Relaxed structures from a DFT study of F on O's site in a stack of monoclinic HfO2(001) between Ti3AlC(001) electrodes

They can include metastable forms and reference structures, such as a clean host or a free molecule. Learned potentials proposed many of the starting structures, and made any amorphous part.

A periodic cell (Al24C16FHf60O119Ti56, net moment 0.6 μB), relaxed in r2SCAN:
276
Lattice="11.465 0 0 0.1213 11.555 0 -0.1703 -0.0264 27.0617" pbc="T T T"
Al 5.288 0.042 0.007
Ti 5.642 3.128 -0.002
Ti 2.622 6.085 0.034
Al 8.397 8.848 0.017
Al 11.025 0.045 0.05
Al 8.308 3.098 0.223
Al 5.467 5.802 0.209
Al 2.572 8.822 0.171
Ti 1.099 1.596 1.824
Ti 6.898 10.233 1.837
Ti 3.932 1.588 1.855
Ti 1.135 4.439 1.877
Ti 9.748 7.329 1.93
C 2.485 0.134 1.96
C 8.231 0.12 2.038
Ti 6.777 1.535 2.017
C 11.132 3.01 2.042
Ti 3.95 4.417 2.026
Ti 1.101 7.295 2.049
Ti 6.932 7.38 1.982
C 5.456 8.778 1.988
C 11.194 8.786 2.011
Ti 9.74 10.207 1.971
Ti 4.065 10.254 2.011
Ti 9.695 1.553 2.052
C 5.4 3.01 2.091
Ti 9.759 4.494 2.128
C 2.565 5.894 2.1
C 8.305 5.899 2.068
Ti 4.034 7.316 2.126
Ti 1.153 10.249 2.068
Ti 6.854 4.464 2.225
Ti 8.151 0.035 4.12
Al 5.367 0.119 4.118
Al 11.095 0.139 4.089
Ti 2.556 0.236 4.067
Al 2.536 3.004 4.127
Ti 11.251 3.05 4.138
Ti 11.104 8.719 4.106
Al 2.603 8.781 4.106
Al 8.325 8.787 4.127
Ti 5.564 8.866 4.099
Ti 5.312 2.916 4.178
Al 8.277 2.987 4.161
Ti 2.493 5.787 4.174
Al 5.436 5.903 4.174
Al 11.169 5.896 4.167
Ti 8.363 5.996 4.206
Ti 1.165 10.242 6.043
Ti 9.692 1.545 6.141
C 2.505 0.125 6.163
C 8.241 0.109 6.217
C 11.129 3.008 6.236
Ti 6.873 4.439 6.198
Ti 4.023 7.345 6.151
C 5.471 8.793 6.175
C 11.192 8.785 6.204
Ti 9.736 10.188 6.206
Ti 4.096 10.284 6.194
Ti 6.763 1.485 6.303
Ti 1.125 1.605 6.27
C 5.422 2.994 6.28
Ti 3.955 4.418 6.276
Ti 9.762 4.498 6.259
C 2.571 5.904 6.279
Ti 1.103 7.303 6.265
Ti 6.935 7.388 6.3
Ti 3.952 1.557 6.389
Ti 1.13 4.443 6.433
C 8.296 5.906 6.373
Ti 9.727 7.372 6.407
Ti 6.924 10.216 6.414
Al 2.614 8.887 8.024
Al 11.062 0.058 8.09
Al 8.315 2.952 8.082
Al 5.435 5.868 8.107
Al 2.603 3.079 8.278
Al 11.125 5.885 8.251
Ti 5.406 8.609 8.25
Ti 11.391 8.972 8.319
Ti 2.399 11.545 8.265
Al 5.31 0.068 8.38
Ti 8.286 0.223 8.351
Ti 11.121 2.773 8.368
Ti 5.368 3.208 8.363
Ti 2.68 6.169 8.421
Ti 8.337 5.568 8.532
Al 8.478 8.928 8.514
O 3.55 3.236 9.904
O 10.244 5.889 9.918
O 2.449 0.738 10.003
O 5.743 8.21 10.127
O 7.98 0.814 10.221
O 11.337 8.613 10.227
O 0.232 2.424 10.34
O 5.24 11.473 10.367
O 7.58 4.749 10.515
O 2.576 6.745 10.451
Hf 10.878 4.172 10.936
Hf 6.414 6.34 10.868
Hf 1.819 8.538 10.868
Hf 4.024 1.57 10.993
Hf 7.768 2.731 11.119
Hf 8.853 10.758 11.083
Hf 0.799 0.672 11.165
Hf 3.161 4.945 11.2
Hf 10.058 7.458 11.263
Hf 5.414 9.69 11.313
O 5.797 2.516 11.484
O 10.367 0.107 11.694
O 1.177 4.723 11.675
O 8.057 7.191 11.687
O 3.482 9.439 11.722
O 5.062 5.361 12.093
O 9.616 3.097 12.151
O 7.236 10.112 12.28
O 2.765 0.733 12.436
O 0.483 7.625 12.392
O 3.501 3.171 12.533
O 1.187 10.161 12.482
O 10.339 5.605 12.557
O 8.101 0.991 12.683
O 5.78 7.893 12.659
O 9.63 8.841 12.84
O 0.484 1.641 13.019
O 7.362 3.82 13.069
O 2.825 6.083 13.116
F 5.057 10.809 13.235
Hf 5.392 3.539 13.422
Hf 9.982 1.234 13.488
Hf 0.812 5.838 13.514
Hf 7.663 8.178 13.495
Hf 2.924 10.452 13.534
Hf 9.059 4.545 13.867
Hf 4.492 6.851 13.914
Hf 11.401 9.151 13.878
Hf 6.887 0.003 13.979
Hf 2.22 2.222 13.956
O 5.743 1.678 14.198
O 1.263 4.002 14.3
O 8.2 6.393 14.287
O 3.55 8.653 14.293
O 10.543 11.003 14.333
O 9.973 2.863 14.838
O 5.424 5.153 14.818
O 0.878 7.465 14.93
O 7.785 9.793 14.883
O 3.069 0.483 14.963
O 8.437 0.777 15.208
O 3.884 3.095 15.157
O 10.792 5.413 15.161
O 6.237 7.737 15.2
O 1.588 10.027 15.159
O 8.055 4.261 15.715
O 10.307 8.798 15.652
O 1.128 1.901 15.759
O 3.541 6.574 15.802
O 5.88 11.199 15.771
Hf 4.761 1.408 16.123
Hf 0.219 3.733 16.115
Hf 7.132 6.058 16.127
Hf 2.552 8.34 16.147
Hf 9.474 10.642 16.138
Hf 8.523 2.452 16.528
Hf 3.962 4.72 16.537
Hf 10.868 7.036 16.547
Hf 1.616 0.103 16.588
Hf 6.296 9.364 16.558
O 6.505 2.163 16.864
O 1.953 4.464 16.89
O 4.287 9.102 16.903
O 8.859 6.706 16.965
O 11.203 11.301 16.955
O 3.524 0.392 17.543
O 10.406 2.706 17.464
O 5.857 5.025 17.495
O 1.295 7.317 17.529
O 8.198 9.639 17.522
O 8.812 0.555 17.775
O 4.238 2.85 17.761
O 11.159 5.179 17.79
O 6.598 7.488 17.805
O 2.036 9.782 17.821
O 8.147 3.49 18.341
O 10.497 8.125 18.344
O 1.249 1.11 18.398
O 3.606 5.687 18.426
O 5.932 10.345 18.412
Hf 10.697 0.828 18.746
Hf 6.139 3.152 18.722
Hf 1.595 5.444 18.76
Hf 8.49 7.78 18.78
Hf 3.933 10.07 18.785
Hf 2.997 1.813 19.182
Hf 9.871 4.179 19.155
Hf 5.336 6.464 19.188
Hf 0.758 8.754 19.2
Hf 7.676 11.081 19.176
O 6.619 1.341 19.517
O 1.995 3.58 19.499
O 4.341 8.232 19.538
O 11.352 10.591 19.616
O 9.05 6.031 19.668
O 10.755 2.498 20.033
O 3.891 0.133 20.143
O 6.264 4.77 20.149
O 1.659 7.077 20.127
O 8.57 9.404 20.153
O 4.677 2.736 20.339
O 9.244 0.403 20.366
O 0.129 5.022 20.439
O 7.012 7.347 20.413
O 2.454 9.641 20.532
O 8.781 3.85 20.941
O 11.135 8.412 21.001
O 6.634 10.802 21.001
O 1.957 1.481 21.066
O 4.353 6.173 21.052
Hf 5.525 1.009 21.334
Hf 0.996 3.305 21.34
Hf 7.917 5.659 21.438
Hf 3.395 7.945 21.437
Hf 10.289 10.29 21.405
Hf 9.233 2.048 21.719
Hf 4.847 4.325 21.793
Hf 0.227 6.638 21.818
Hf 7.098 8.995 21.831
Hf 2.461 11.226 21.923
O 2.792 3.952 22.11
O 7.275 1.635 22.218
O 5.086 8.73 22.207
O 0.508 10.894 22.381
O 11.133 2.268 22.498
O 9.725 5.969 22.492
O 2.098 6.857 22.663
O 4.236 0.035 22.779
O 6.676 4.64 22.821
O 9.061 9.229 22.758
O 9.556 0.232 22.94
O 5.026 2.456 22.885
O 7.425 7.197 22.972
O 0.524 4.729 23.132
O 2.84 9.34 23.287
O 8.855 3.146 23.563
O 11.322 7.769 23.598
O 4.429 5.312 23.663
O 6.773 10.083 23.666
O 1.935 0.722 23.859
Hf 2.472 4.881 23.924
Hf -0.072 0.859 23.978
Hf 6.972 2.538 24.082
Hf 9.316 7.386 24.051
Hf 4.795 9.784 24.116
Hf 3.772 1.59 24.322
Hf 10.279 4.325 24.295
Hf 6.14 6.167 24.428
Hf 8.637 10.676 24.372
Hf 1.609 8.149 24.5
O 5.344 7.976 24.867
O 7.615 0.819 24.96
O 11.12 2.618 25.044
O 2.652 3.21 25.017
O 8.203 5.935 24.988
O 2.256 6.404 25.17
O 5.351 2.386 25.303
O 10.551 11.253 25.316
O 9.027 8.863 25.405
O 4.301 11.461 25.411
Al 2.427 3.044 26.946
Ti 5.193 8.5 26.903
Ti 2.544 11.443 26.927
Ti 7.934 0.375 26.992
Ti 10.888 3.036 26.957
Ti 8.021 5.684 26.97
Al 10.914 5.831 26.956
Ti 11.062 8.733 26.976

A periodic cell (Al24C16FHf60O119Ti56, net moment 0.5 μB), relaxed in r2SCAN:
276
Lattice="11.465 0 0 0.1213 11.555 0 -0.1703 -0.0264 27.0617" pbc="T T T"
Al 5.287 0.039 0.008
Ti 5.642 3.126 0
Ti 2.621 6.083 0.035
Al 8.397 8.846 0.018
Al 11.023 0.042 0.051
Al 8.307 3.095 0.225
Al 5.468 5.799 0.209
Al 2.571 8.819 0.172
Ti 1.098 1.593 1.824
Ti 6.897 10.231 1.838
Ti 3.931 1.586 1.856
Ti 1.134 4.436 1.879
Ti 9.747 7.327 1.932
C 2.484 0.131 1.962
C 8.23 0.117 2.04
Ti 6.776 1.532 2.018
C 11.132 3.007 2.042
Ti 3.949 4.415 2.026
Ti 6.931 7.378 1.982
C 5.456 8.775 1.989
C 11.194 8.784 2.012
Ti 9.739 10.204 1.972
Ti 4.064 10.251 2.012
Ti 9.694 1.55 2.053
C 5.399 3.007 2.093
Ti 9.758 4.491 2.13
C 2.564 5.891 2.102
C 8.305 5.896 2.068
Ti 1.101 7.293 2.051
Ti 4.034 7.313 2.126
Ti 1.153 10.247 2.069
Ti 6.854 4.461 2.226
Ti 8.15 0.032 4.122
Al 5.366 0.117 4.12
Al 11.094 0.137 4.09
Ti 2.555 0.233 4.068
Al 2.535 3.002 4.128
Ti 11.25 3.047 4.138
Ti 11.104 8.717 4.107
Al 2.602 8.778 4.107
Al 8.324 8.785 4.127
Ti 5.563 8.862 4.1
Ti 5.311 2.913 4.18
Al 8.276 2.984 4.163
Ti 2.493 5.784 4.175
Al 5.435 5.9 4.175
Al 11.168 5.894 4.168
Ti 8.361 5.993 4.206
Ti 1.164 10.241 6.045
Ti 9.693 1.541 6.142
C 2.504 0.123 6.164
C 8.24 0.107 6.218
C 11.128 3.005 6.237
Ti 6.872 4.436 6.2
Ti 4.023 7.342 6.154
C 5.47 8.791 6.176
C 11.192 8.783 6.205
Ti 9.735 10.185 6.207
Ti 4.094 10.281 6.195
Ti 6.763 1.482 6.305
Ti 1.125 1.603 6.272
C 5.421 2.991 6.282
Ti 3.954 4.415 6.278
Ti 9.761 4.495 6.26
C 2.571 5.901 6.28
Ti 1.103 7.302 6.266
Ti 6.934 7.386 6.301
Ti 3.952 1.553 6.392
Ti 1.129 4.441 6.434
C 8.296 5.903 6.372
Ti 9.727 7.369 6.406
Ti 6.923 10.214 6.415
Al 2.613 8.885 8.025
Al 11.061 0.055 8.092
Al 8.315 2.95 8.084
Al 5.434 5.865 8.108
Al 2.603 3.076 8.28
Al 11.124 5.883 8.252
Ti 5.406 8.606 8.252
Ti 11.388 8.969 8.32
Ti 2.398 11.543 8.267
Al 5.308 0.064 8.384
Ti 8.285 0.219 8.353
Ti 11.121 2.771 8.369
Ti 5.368 3.207 8.365
Ti 2.679 6.167 8.423
Ti 8.336 5.566 8.532
Al 8.476 8.923 8.513
O 3.549 3.233 9.906
O 10.242 5.885 9.918
O 2.448 0.737 10.004
O 5.741 8.204 10.128
O 7.979 0.81 10.223
O 11.334 8.606 10.228
O 0.233 2.421 10.34
O 5.238 11.474 10.366
O 7.58 4.746 10.515
O 2.575 6.744 10.454
Hf 10.878 4.167 10.936
Hf 6.414 6.336 10.87
Hf 1.817 8.538 10.868
Hf 4.022 1.569 10.997
Hf 7.768 2.727 11.122
Hf 8.855 10.755 11.084
Hf 0.799 0.669 11.168
Hf 3.16 4.944 11.201
Hf 10.06 7.449 11.269
Hf 5.413 9.688 11.31
O 5.796 2.515 11.485
O 10.367 0.107 11.696
O 1.176 4.722 11.676
O 8.057 7.188 11.688
O 3.482 9.438 11.723
O 5.061 5.36 12.095
O 9.615 3.096 12.152
O 7.233 10.111 12.279
O 2.761 0.732 12.437
O 0.482 7.623 12.396
O 3.501 3.17 12.535
O 1.187 10.16 12.482
O 10.339 5.604 12.558
O 8.1 0.991 12.684
O 5.78 7.893 12.661
O 9.629 8.845 12.835
O 0.483 1.641 13.021
O 7.361 3.819 13.069
O 2.824 6.081 13.118
F 5.055 10.814 13.231
Hf 5.391 3.539 13.424
Hf 9.981 1.233 13.491
Hf 0.812 5.836 13.517
Hf 7.661 8.177 13.496
Hf 2.925 10.45 13.535
Hf 9.058 4.544 13.869
Hf 4.492 6.85 13.915
Hf 11.4 9.15 13.88
Hf 6.886 0.002 13.979
Hf 2.219 2.221 13.958
O 5.742 1.677 14.2
O 1.262 4 14.301
O 8.2 6.393 14.288
O 3.55 8.652 14.294
O 10.542 11.002 14.335
O 9.972 2.862 14.839
O 5.423 5.152 14.819
O 0.878 7.464 14.932
O 7.784 9.792 14.882
O 3.068 0.482 14.963
O 8.436 0.775 15.209
O 3.883 3.094 15.159
O 10.791 5.412 15.162
O 6.236 7.735 15.2
O 1.587 10.025 15.159
O 8.053 4.259 15.716
O 10.304 8.795 15.651
O 1.126 1.899 15.76
O 3.54 6.573 15.803
O 5.878 11.197 15.77
Hf 4.76 1.406 16.125
Hf 0.217 3.732 16.116
Hf 7.131 6.057 16.13
Hf 2.55 8.339 16.149
Hf 9.473 10.641 16.139
Hf 8.521 2.451 16.529
Hf 3.96 4.719 16.538
Hf 10.866 7.034 16.548
Hf 1.615 0.101 16.589
Hf 6.294 9.363 16.559
O 6.504 2.16 16.866
O 1.952 4.463 16.892
O 4.286 9.1 16.905
O 8.858 6.703 16.967
O 11.201 11.298 16.956
O 3.523 0.391 17.543
O 10.405 2.704 17.464
O 5.856 5.023 17.496
O 1.294 7.315 17.531
O 8.197 9.637 17.522
O 8.811 0.553 17.777
O 4.237 2.848 17.762
O 11.157 5.177 17.791
O 6.597 7.486 17.806
O 2.035 9.781 17.822
O 8.145 3.489 18.342
O 10.496 8.125 18.344
O 1.248 1.108 18.398
O 3.605 5.686 18.427
O 5.93 10.344 18.412
Hf 10.695 0.826 18.748
Hf 6.137 3.151 18.724
Hf 1.593 5.443 18.761
Hf 8.488 7.778 18.782
Hf 3.932 10.068 18.787
Hf 2.995 1.812 19.183
Hf 9.869 4.178 19.157
Hf 5.335 6.463 19.19
Hf 0.756 8.752 19.202
Hf 7.674 11.08 19.177
O 6.618 1.34 19.518
O 1.993 3.579 19.5
O 4.34 8.231 19.54
O 11.352 10.59 19.618
O 9.049 6.03 19.669
O 10.753 2.497 20.033
O 3.889 0.132 20.144
O 1.658 7.075 20.128
O 6.262 4.768 20.151
O 8.569 9.403 20.154
O 4.675 2.735 20.34
O 9.243 0.402 20.367
O 0.128 5.021 20.44
O 7.01 7.346 20.415
O 2.453 9.639 20.534
O 8.78 3.848 20.942
O 11.133 8.411 21.002
O 6.632 10.8 21.002
O 1.955 1.479 21.067
O 4.351 6.171 21.054
Hf 5.522 1.008 21.335
Hf 0.993 3.303 21.341
Hf 7.916 5.657 21.44
Hf 3.393 7.943 21.439
Hf 10.287 10.289 21.407
Hf 9.231 2.046 21.721
Hf 4.844 4.324 21.795
Hf 0.225 6.636 21.819
Hf 7.096 8.993 21.833
Hf 2.458 11.225 21.925
O 2.79 3.95 22.112
O 7.272 1.632 22.219
O 5.085 8.728 22.209
O 0.506 10.893 22.384
O 11.132 2.264 22.497
O 9.723 5.968 22.493
O 2.096 6.854 22.665
O 4.234 0.032 22.78
O 6.674 4.638 22.822
O 9.059 9.227 22.759
O 9.554 0.23 22.942
O 5.024 2.454 22.887
O 7.423 7.196 22.974
O 0.519 4.727 23.135
O 2.838 9.337 23.288
O 8.853 3.144 23.563
O 11.32 7.769 23.598
O 4.427 5.309 23.666
O 6.771 10.082 23.667
O 1.933 0.721 23.861
Hf 2.469 4.879 23.926
Hf -0.074 0.86 23.981
Hf 6.97 2.536 24.084
Hf 9.315 7.385 24.053
Hf 4.793 9.781 24.118
Hf 3.77 1.588 24.323
Hf 10.271 4.329 24.299
Hf 6.139 6.164 24.429
Hf 8.635 10.675 24.373
Hf 1.607 8.147 24.502
O 5.343 7.974 24.868
O 7.613 0.817 24.961
O 11.116 2.621 25.043
O 2.649 3.207 25.018
O 8.206 5.924 24.985
O 2.254 6.402 25.172
O 5.349 2.386 25.304
O 10.547 11.253 25.318
O 9.025 8.862 25.406
O 4.3 11.459 25.412
Al 2.426 3.041 26.947
Ti 5.193 8.497 26.903
Ti 2.543 11.44 26.928
Ti 7.933 0.373 26.993
Ti 10.886 3.036 26.957
Ti 8.022 5.68 26.969
Al 10.914 5.831 26.958
Ti 11.061 8.729 26.978

A periodic cell (Al24C16FHf60O119Ti56, net moment 0.1 μB), relaxed in r2SCAN:
276
Lattice="11.465 0 0 0.1213 11.555 0 -0.1703 -0.0264 27.0617" pbc="T T T"
Al 5.287 0.039 0.014
Ti 5.641 3.124 0.005
Ti 2.62 6.082 0.04
Al 8.397 8.846 0.023
Al 11.024 0.044 0.056
Al 8.307 3.096 0.23
Al 5.466 5.799 0.213
Al 2.57 8.82 0.176
Ti 1.1 1.596 1.83
Ti 6.897 10.233 1.845
Ti 3.934 1.584 1.864
Ti 1.133 4.439 1.885
Ti 9.749 7.325 1.937
C 2.485 0.132 1.968
C 8.23 0.118 2.044
Ti 6.779 1.535 2.026
C 11.132 3.008 2.048
Ti 3.948 4.414 2.031
Ti 6.932 7.378 1.985
C 5.457 8.776 1.996
C 11.194 8.784 2.017
Ti 4.063 10.249 2.019
Ti 9.738 10.204 1.977
Ti 9.696 1.549 2.058
C 5.4 3.007 2.1
Ti 9.758 4.49 2.136
C 2.564 5.892 2.107
C 8.305 5.897 2.075
Ti 1.104 7.296 2.056
Ti 4.037 7.311 2.128
Ti 1.151 10.249 2.073
Ti 6.852 4.464 2.231
Ti 8.153 0.034 4.127
Al 5.368 0.117 4.125
Al 11.095 0.138 4.096
Ti 2.554 0.234 4.075
Al 2.537 3.003 4.136
Ti 11.251 3.047 4.144
Ti 11.105 8.72 4.112
Al 2.603 8.777 4.113
Al 8.325 8.784 4.134
Ti 5.564 8.856 4.106
Ti 5.313 2.916 4.189
Al 8.276 2.985 4.169
Ti 2.497 5.786 4.181
Al 5.435 5.902 4.183
Al 11.169 5.895 4.173
Ti 8.359 5.993 4.211
Ti 9.695 1.542 6.148
Ti 1.165 10.243 6.051
C 2.507 0.124 6.172
C 8.241 0.109 6.225
C 11.129 3.006 6.242
Ti 6.87 4.438 6.211
Ti 4.026 7.343 6.169
C 5.471 8.794 6.186
C 11.193 8.784 6.211
Ti 9.734 10.185 6.213
Ti 4.094 10.281 6.191
Ti 6.764 1.485 6.315
Ti 1.126 1.604 6.278
C 5.421 2.991 6.296
Ti 3.955 4.416 6.285
Ti 9.761 4.495 6.264
C 2.573 5.903 6.286
Ti 1.108 7.306 6.27
Ti 6.932 7.388 6.322
Ti 3.957 1.55 6.404
Ti 1.129 4.444 6.436
C 8.296 5.905 6.374
Ti 9.73 7.368 6.407
Ti 6.92 10.22 6.412
Al 2.619 8.888 8.032
Al 11.062 0.057 8.096
Al 8.316 2.951 8.09
Al 5.432 5.866 8.123
Ti 2.276 -0.009 8.276
Al 2.6 3.073 8.284
Al 11.127 5.884 8.253
Ti 5.425 8.633 8.28
Ti 11.392 8.972 8.327
Al 5.302 0.041 8.411
Ti 8.284 0.22 8.36
Ti 11.119 2.772 8.374
Ti 5.36 3.216 8.382
Ti 2.67 6.17 8.427
Ti 8.34 5.575 8.534
Al 8.476 8.919 8.513
O 3.549 3.238 9.906
O 10.251 5.888 9.919
O 2.445 0.746 10.011
O 5.735 8.131 10.144
O 7.984 0.797 10.231
O 11.331 8.617 10.236
O 0.228 2.421 10.344
O 5.243 11.526 10.389
O 7.609 4.731 10.512
O 2.57 6.742 10.453
Hf 10.875 4.167 10.941
Hf 6.425 6.311 10.89
Hf 1.82 8.541 10.868
Hf 4.013 1.579 11.013
Hf 7.768 2.715 11.127
Hf 8.86 10.736 11.084
Hf 0.796 0.671 11.177
Hf 3.159 4.947 11.204
Hf 10.067 7.446 11.275
Hf 5.41 9.684 11.252
O 5.793 2.537 11.483
O 10.364 0.105 11.701
O 1.175 4.719 11.678
O 8.068 7.176 11.694
O 3.487 9.439 11.714
O 5.058 5.354 12.108
O 9.614 3.093 12.159
O 7.228 10.102 12.258
O 2.749 0.735 12.443
O 0.482 7.623 12.398
O 3.496 3.173 12.544
O 1.192 10.158 12.481
O 10.34 5.603 12.562
O 8.093 0.994 12.687
O 5.784 7.884 12.664
O 9.629 8.857 12.825
O 0.477 1.646 13.025
O 7.361 3.821 13.075
O 2.824 6.085 13.118
F 5.055 10.822 13.205
Hf 5.391 3.54 13.429
Hf 9.975 1.233 13.493
Hf 0.814 5.836 13.52
Hf 7.656 8.179 13.49
Hf 2.933 10.447 13.531
Hf 9.057 4.546 13.873
Hf 4.495 6.851 13.915
Hf 11.401 9.153 13.879
Hf 6.875 -0.005 13.966
Hf 2.215 2.22 13.963
O 5.739 1.675 14.197
O 1.262 4.001 14.307
O 8.199 6.395 14.292
O 3.553 8.652 14.295
O 10.544 11.003 14.337
O 9.971 2.861 14.844
O 5.423 5.152 14.825
O 0.877 7.465 14.933
O 7.782 9.794 14.874
O 3.068 0.48 14.964
O 8.431 0.774 15.208
O 3.882 3.093 15.163
O 10.791 5.412 15.166
O 6.235 7.735 15.204
O 1.589 10.024 15.158
O 10.301 8.795 15.648
O 8.053 4.259 15.72
O 1.125 1.899 15.765
O 3.538 6.572 15.804
O 5.872 11.192 15.761
Hf 4.76 1.404 16.124
Hf 0.216 3.732 16.12
Hf 7.131 6.058 16.131
Hf 2.55 8.338 16.148
Hf 9.47 10.642 16.136
Hf 8.52 2.448 16.529
Hf 3.96 4.72 16.54
Hf 10.865 7.036 16.548
Hf 1.614 0.098 16.589
Hf 6.293 9.363 16.557
O 6.503 2.157 16.868
O 1.951 4.462 16.895
O 4.285 9.099 16.907
O 8.858 6.703 16.97
O 11.2 11.297 16.957
O 3.522 0.39 17.544
O 10.404 2.703 17.468
O 5.855 5.023 17.5
O 1.293 7.315 17.532
O 8.194 9.637 17.52
O 8.81 0.553 17.777
O 4.237 2.847 17.765
O 11.156 5.177 17.794
O 6.597 7.486 17.809
O 2.034 9.78 17.824
O 8.144 3.487 18.344
O 10.495 8.127 18.345
O 1.247 1.106 18.4
O 3.604 5.687 18.43
O 5.929 10.347 18.41
Hf 10.695 0.825 18.748
Hf 6.136 3.15 18.725
Hf 1.593 5.442 18.763
Hf 8.488 7.778 18.782
Hf 3.931 10.067 18.788
Hf 2.995 1.811 19.183
Hf 9.868 4.176 19.158
Hf 5.335 6.462 19.191
Hf 0.756 8.752 19.202
Hf 7.673 11.08 19.176
O 6.618 1.339 19.521
O 1.993 3.578 19.503
O 4.342 8.232 19.543
O 11.351 10.589 19.62
O 9.049 6.029 19.672
O 10.753 2.495 20.037
O 3.889 0.132 20.146
O 1.657 7.075 20.13
O 6.262 4.768 20.154
O 8.568 9.403 20.155
O 4.676 2.734 20.343
O 9.242 0.401 20.369
O 0.128 5.02 20.444
O 7.01 7.346 20.417
O 2.453 9.639 20.536
O 8.779 3.847 20.945
O 11.131 8.41 21.004
O 6.63 10.799 21.003
O 1.954 1.479 21.069
O 4.351 6.171 21.056
Hf 5.523 1.007 21.337
Hf 0.995 3.303 21.343
Hf 7.916 5.657 21.441
Hf 3.394 7.943 21.44
Hf 10.287 10.288 21.407
Hf 9.232 2.045 21.722
Hf 4.845 4.323 21.797
Hf 0.225 6.637 21.821
Hf 7.095 8.993 21.834
Hf 2.46 11.225 21.926
O 2.791 3.949 22.116
O 7.273 1.632 22.222
O 5.085 8.728 22.212
O 0.506 10.893 22.384
O 11.13 2.27 22.503
O 9.724 5.966 22.497
O 2.096 6.855 22.668
O 4.235 0.033 22.782
O 6.675 4.638 22.826
O 9.058 9.227 22.761
O 9.555 0.23 22.944
O 5.025 2.454 22.89
O 7.423 7.195 22.975
O 0.524 4.727 23.137
O 2.839 9.338 23.292
O 8.853 3.144 23.568
O 11.319 7.766 23.603
O 4.428 5.311 23.667
O 6.772 10.082 23.671
O 1.934 0.721 23.861
Hf 2.472 4.879 23.928
Hf -0.073 0.856 23.98
Hf 6.97 2.537 24.085
Hf 9.312 7.385 24.053
Hf 4.794 9.783 24.121
Hf 3.771 1.588 24.326
Hf 10.282 4.317 24.297
Hf 6.137 6.167 24.433
Hf 8.636 10.675 24.377
Hf 1.607 8.147 24.503
O 5.342 7.976 24.873
O 7.615 0.818 24.965
O 11.122 2.614 25.05
O 2.652 3.208 25.023
O 8.196 5.94 24.997
O 2.254 6.402 25.175
O 5.351 2.385 25.308
O 10.551 11.252 25.321
O 9.031 8.861 25.411
O 4.299 11.46 25.417
Ti 5.193 8.498 26.91
Ti 2.544 11.441 26.934
Ti 7.933 0.374 26.997
Al 2.427 3.041 26.953
Ti 10.887 3.034 26.963
Ti 8.02 5.683 26.975
Al 10.913 5.829 26.961
Ti 11.059 8.731 26.981
